Simulation summary

We ran r2SCAN+rVV10 on ordered Hf1.5Zr0.5N (P-3m1, No. 164) and found that its density of states within about 0.4 eV of the Fermi level is 0.601 states/eV per atom. We ran DFT-PBEsol on a neutral La monovacancy (site 4 of 5) in La14YAl (P4/mmm, No. 123) (32-atom cell) and found that its density of states within about 0.4 eV of the Fermi level is 1.459 states/eV per atom. We ran DFT-HSE06 on a neutral Y monovacancy in ordered YGa1.5Al1.5 (Pmmm, No. 47) (32-atom cell) and found that its density of states within about 0.4 eV of the Fermi level is 0.293 states/eV per atom. When MnPdCo3Ni3 (Pm, No. 6) is calculated with DFT-PBEsol, the density of states within about 0.4 eV of the Fermi level is 1.234 states/eV per atom, the spin polarisation near the Fermi level is -33.05 %, the largest spin moment on one atom is 2.859 μB and the energy of mixing from MnPdNi6 and MnPdCo6 in the P-6m2 structure is -3.452 meV/atom. When a neutral Co monovacancy in Co3AuSb12 (R-3, No. 148) (32-atom cell) is calculated with DFT-HSE06, the density of states within about 0.4 eV of the Fermi level is 0.263 states/eV per atom. When neutral antisite Pb on the S sublattice in Ta3PbS6 (P63/mcm, No. 193) (40-atom cell) is calculated with HSE12s, the density of states within about 0.4 eV of the Fermi level is 0.256 states/eV per atom. We ran DFT-HSE06 on Mn substituting for Al in Ta2AlC MAX phase (P63/mmc) (25% Mn) and found that its density of states within about 0.4 eV of the Fermi level is 0.260 states/eV per atom. When neutral antisite Zn on the Au sublattice in Au4Zn3In (P4/mmm, No. 123) (32-atom cell) is calculated with DFT-HSE06, the density of states within about 0.4 eV of the Fermi level is 0.201 states/eV per atom. When Ca5As3 (P63/mcm, No. 193) is calculated with GAM, the density of states within about 0.4 eV of the Fermi level is 0.280 states/eV per atom. When Ta4TiPt3 (Cmmm, No. 65) is calculated with vdW-DF3-opt2, the density of states within about 0.4 eV of the Fermi level is 0.812 states/eV per atom. We ran DFT (LDA) on Zn substituting for Au in PdAuAg6 (P-6m2) (1 in 6) and found that its density of states within about 0.4 eV of the Fermi level is 0.276 states/eV per atom. When Yb2Pd3Ir (R-3m, No. 166) is calculated with DFT-HSE06, the density of states within about 0.4 eV of the Fermi level is 0.290 states/eV per atom. We ran r2SCAN+SOC on neutral interstitial Ba in K2BaTa3O9 (P-3m1, No. 164) (30-atom cell) and found that its density of states within about 0.4 eV of the Fermi level is 0.189 states/eV per atom. When Ga substituting for W in HfWSi (Pnma) (1 in 8) is calculated with r2SCAN+SOC, the density of states within about 0.4 eV of the Fermi level is 0.367 states/eV per atom. We ran OFR2 on neutral antisite Pt on the Co sublattice in Co2PtTe4 (Fd-3m, No. 227) (28-atom cell) and found that its density of states within about 0.4 eV of the Fermi level is 0.397 states/eV per atom. We ran DFT-PBEsol on a neutral Pd monovacancy in Ti6IrPd (Pm-3, No. 200) (32-atom cell) and found that its density of states within about 0.4 eV of the Fermi level is 1.423 states/eV per atom. We ran DFT-r2SCAN on a neutral Se-on-S antisite in TaW3S2Se6 (P-6m2) (48-atom cell) and found that its density of states within about 0.4 eV of the Fermi level is 0.173 states/eV per atom. We ran HSE12 on a neutral C monovacancy (6-fold site) in Y2FeC4 (Ibam, No. 72) (28-atom cell) and found that its density of states within about 0.4 eV of the Fermi level is 0.171 states/eV per atom. We ran DFT-HSE06 on a Ga dopant on a Mo site in molybdenum mononitride (P3m1, No. 156) (1 in 18) and found that its density of states within about 0.4 eV of the Fermi level is 0.425 states/eV per atom. When TiMo2NbTe8 (Pmm2) is calculated with r2SCAN+rVV10, the density of states within about 0.4 eV of the Fermi level is 0.582 states/eV per atom. We ran DFT-HSE06 on La4SiAs2Se (P2/m, No. 10) (remark: doubtful: the average over energy may be far from the value at the Fermi level itself, and can even change the other way) and found that its density of states within about 0.4 eV of the Fermi level is 0.179 states/eV per atom. When a P dopant on a N site (site 3 of 3) in Ti7C2N5 (R-3m, No. 166) (20% P) is calculated with MS-B86bl, the density of states within about 0.4 eV of the Fermi level is 0.401 states/eV per atom. When Y4Au3Zn (P4/mmm, No. 123) is calculated with DFT-HSE06, the density of states within about 0.4 eV of the Fermi level is 0.491 states/eV per atom. When neutral antisite Nb on the Zr sublattice in HfZrNb2N4 (P3m1, No. 156) (32-atom cell) is calculated with r2SCAN+SOC, the density of states within about 0.4 eV of the Fermi level is 0.262 states/eV per atom. When a Ni dopant on an Ir site (next to 12 Ir) in RuIr (P-6m2, No. 187) (6.25% Ni) is calculated with DFT-r2SCAN, the density of states within about 0.4 eV of the Fermi level is 0.933 states/eV per atom. We ran DFT-HSE06 on BaLiCdGa2 (C2, No. 5) and found that its density of states within about 0.4 eV of the Fermi level is 0.494 states/eV per atom. When an As dopant on a Si site (next to 2 C) in Si4C (I41/amd, No. 141) (1 in 40) is calculated with r2SCAN+SOC, the density of states within about 0.4 eV of the Fermi level is 0.127 states/eV per atom. We ran DFT-HSE06 on Ti substituting for Nb in NbGe2 (P6422) (1 in 9) and found that its density of states within about 0.4 eV of the Fermi level is 0.280 states/eV per atom. When a neutral Sc monovacancy in Sc2PdCu (Fm-3m, No. 225) (32-atom cell) is calculated with optB88-vdW, the density of states within about 0.4 eV of the Fermi level is 0.762 states/eV per atom. We ran HISS on a neutral Fe monovacancy in LaFe4Al8 (I4/mmm, No. 139) (26-atom cell) and found that its density of states within about 0.4 eV of the Fermi level is 0.267 states/eV per atom, its spin polarisation near the Fermi level is -13.11 %, its net spin moment of the cell is 16.89 μB and its largest spin moment on one atom is 2.784 μB. When a Mn dopant on a W site (site 3 of 3) in ordered W0.875Mo0.125 (P-4m2, No. 115) (14.3% Mn) is calculated with revTPSS, the density of states within about 0.4 eV of the Fermi level is 0.622 states/eV per atom, the spin polarisation near the Fermi level is 15.16 %, the net spin moment of the cell is 1.123 μB and the largest spin moment on one atom is 1.455 μB. When Ce2Fe12Co5 (R-3m, No. 166) is calculated with DFT-r2SCAN (remark: doubtful), the density of states within about 0.4 eV of the Fermi level is 1.019 states/eV per atom, the spin polarisation near the Fermi level is -69.18 % and the largest spin moment on one atom is 2.843 μB.